Q: What does r2SCAN+SOC give for neutral Va_Ge in hexagonal CuGe (P6₃/mmc) (32-atom supercell)?
A: The near-Fermi-level density of states (DOS, window half-width ≈ 0.4 eV) is 0.317 states/eV per atom.

Q: What does DFT (PBEsol) give for rhombohedral HfTi₃C₂N₂ (R3m)?
A: The C33 is 508.4 GPa, the C44 is 207.3 GPa, the Poisson's ratio (Voigt–Reuss–Hill average) is 0.210, the polycrystalline longitudinal sound velocity is 8.370 km s⁻¹, the aggregate shear-wave velocity VS is 5.069 km s⁻¹ and the Debye temperature derived from elastic moduli is 769.6 K.

When SbAsS3 (amorphous) is measured, the optical gap is 1.87 eV (film, 298 K, indirect allowed Tauc fit, after 532 nm laser illumination, optical transmission).
Q: What does HSE06+D3(BJ) give for Se_S (2-fold site) in orthorhombic SbAsS₃ (Pnma) (1 of 24 replaced)?
A: The computed largest Eg near the Fermi energy is 1.709 eV and the computed energy separation between the highest filled and lowest empty states is 1.709 eV.

Q: What does DFT (PBEsol) give for the (100) orthorhombic Zr₂PtSi₂ surface (Immm) (t_film = 5.7 Å)?
A: The work function Φ is 4.2 eV.

Task: estimate the DFT (PBEsol) result for the (100) monoclinic Ag₅F₃Br₂ surface (C2/m) (t_film = 15.4 Å).
Answer: ⟨dNN⟩ 2.465 angstrom, z_max − z_min of the slab's atomic positions 13.80 angstrom and shortest interatomic distance 2.254 angstrom

Task: estimate the DFT (PBEsol) result for K2Na2Ag2SbBi (Pm).
Answer: polycrystalline longitudinal sound velocity 2.698 km s⁻¹, aggregate shear-wave velocity VS 1.411 km s⁻¹ and Debye temperature derived from elastic moduli 150.8 K

Task: estimate the DFT (PBEsol) result for rhombohedral K₃ScCl₆ (R3̄).
Answer: computed largest Eg near the Fermi energy 4.248 eV and computed energy separation between the highest filled and lowest empty states 4.248 eV

Task: estimate the BEEF-vdW result for Ge4SeTe3 (P2/c) (remark: doubtful: it includes the strain energy of another functional's geometry).
Answer: ΔEf -0.1 eV atom⁻¹

Q: What does r2SCAN meta-GGA give for the (112̄0) rhombohedral In₆Sn surface (R3̄) (t_film = 14.0 Å) (remark: doubtful: it includes the strain energy of another functional's geometry)?
A: The specific surface energy is 0.2 J m⁻².

Task: estimate the LDA+SOC result for As_Si in rhombohedral ZrCoSiGe (R3m) (with 25% arsenic).
Answer: near-Fermi-level density of states (DOS, window half-width ≈ 0.4 eV) 0.532 states/eV per atom

Q: What does SevenNet-l3i5 (machine-learned potential) give for monoclinic Y₈FeSb₃TeSe₃ (C2/m)?
A: The highest Γ-point phonon frequency of the simulation cell is 181.4 cm^-1 and the E_mix (ref. Y₈FeSb₃Te₄ and Y₈FeSb₃Se₄, both R3̄m) is 17.28 meV atom⁻¹.

Task: estimate the r2SCAN meta-GGA result for a (110) film of Au₄Si (~8 Å thick).
Answer: work function Φ 4.5 eV